First-principles data

Formula & Space group & Case & Functional & Remark & Surface energy [J/m2] & expt. \\
\hline
chalcopyrite silver thiogallate & - & (110) slab, 6.1 Å thick film & PET-MAD-S 1.6+D3(BJ) (machine-learned potential) & - & 0.6 & - \\
Cu2MnSn & Ama2 & (100) surface, 4.3 Å film & MACE-MPA-0 (machine-learned potential) & not the ground state & 0.9 & - \\
Sn2SSe & R-3m & (11-20) surface, 6.3 Å film & PBE & - & 0.5 & - \\
antifluorite potassium hexabromoplatinate & - & (111) slab, 11.5 Å thick film & r2SCAN & - & 0.1 & - \\
CsI3 & Pnma & (010) surface, 13.6 Å film & PET-OMAD-S (machine-learned potential) & - & 0.0 & - \\
PtPdGeSi & Pmc21 & (010) surface, 18.3 Å film & r2SCAN+SOC & doubtful: it includes the strain energy of another functional's geometry & 1.6 & - \\
Si2GeN4 & P21/m & (010) slab, 4.4 Å thick film & PBEsol & doubtful: it includes the strain energy of another functional's geometry & 2.7 & - \\
titanium dioxide & P6222 & (11-20) slab, 6.7 Å thick film & MACE-MPA-0+D3(BJ) (machine-learned potential) & - & 0.7 & TiO2 (rutile, P42/mnm): mean surface energy 2.2 J/m² (calorimetry) \\
Ti2BC & P21/m & (100) slab, 13.1 Å thick film & PET-OMat-S (machine-learned potential) & - & 1.6 & - \\
NbPS & Immm & (001) surface, 17.9 Å film & PET-OMAD-S (machine-learned potential) & - & 1.4 & - \\
rhombohedral germanium selenide & - & (11-20) slab, 21.5 Å thick film & r2SCAN & doubtful: it includes the strain energy of another functional's geometry & 0.2 & - \\
ordered Mg0.5Cd0.5Se & I-42d & (110) slab, 4.2 Å thick film & r2SCAN & doubtful: it includes the strain energy of another functional's geometry & 0.4 & - \\
TiIrO4 & Cmmm & (100) slab, 6.4 Å thick film & LDA & doubtful: it includes the strain energy of another functional's geometry & 1.5 & - \\
nickel & Fm-3m & (001) slab, 3.5 Å thick film & LDA & - & 2.9 & Ni (Fm-3m): mean surface energy 1.73 J/m² \\
wurtzite cadmium telluride & - & (10-10) slab, 7.9 Å thick film & PBEsol & - & 0.2 & - \\
TiSiC2 & P3m1 & (11-20) slab, 4.9 Å thick film & PBE & doubtful: it includes the strain energy of another functional's geometry & 2.1 & - \\
cooperite (platinum(II) sulfide) & - & (101) slab, 9.0 Å thick film & WC & doubtful: it includes the strain energy of another functional's geometry & 0.9 & - \\
Ta & Im-3m & (001) surface, 21.3 Å film & SevenNet-0 (machine-learned potential) & - & 2.7 & Ta (Im-3m): mean surface energy 2.5 J/m² (at the melting point) \\
w-BN & P63mc & (10-10) surface, 19.9 Å film & PET-OMat-S (machine-learned potential) & - & 2.1 & - \\
TaSiC2 & P63mc & (11-20) surface, 8.0 Å film & MACE-MPA-0 (machine-learned potential) & - & 1.7 & - \\
LiGaO2 & Pna21 & (100) surface, 5.4 Å film & LDA & doubtful: it includes the strain energy of another functional's geometry & 1.4 & - \\
Ru5Pt & Pmmn & (010) slab, 6.4 Å thick film & SevenNet-0 (machine-learned potential) & - & 3.2 & - \\
TiTaGe2Si2 & F222 & (110) slab, 6.3 Å thick film & MACE-MPA-0 (machine-learned potential) & - & 1.7 & - \\
Cd3SSeTe & Imm2 & (010) slab, 8.8 Å thick film & PBE+D3 & doubtful: it includes the strain energy of another functional's geometry & 0.4 & - \\
TaVO5 & P21/m & (010) slab, 7.5 Å thick film & r2SCAN+rVV10 & - & 0.8 & - \\
LiCuBr2 & Pmn21 & (100) slab, 8.0 Å thick film & PBEsol & - & 0.1 & - \\
dicopper tin trisulfide & Cc & (010) slab, 5.7 Å thick film & PBEsol & - & 0.5 & - \\
marcasite-type RuAs2 & Pnnm & (100) surface, 5.5 Å film & PBE & - & 1.9 & - \\
wurtzite AlP & P63mc & (10-10) surface, 10.1 Å film & PBE & - & 0.8 & - \\
InCo & Pm-3m & (110) slab, 8.7 Å thick film & PBEsol & - & 1.4 & - \\
BaFe2S3 & Cmcm & (110) slab, 6.6 Å thick film & MACE-MPA-0 (machine-learned potential) & - & 0.3 & - \\
zinc silicon nitride & R-3m & (11-20) slab, 8.5 Å thick film & MACE-MPA-0 (machine-learned potential) & - & 0.9 & - \\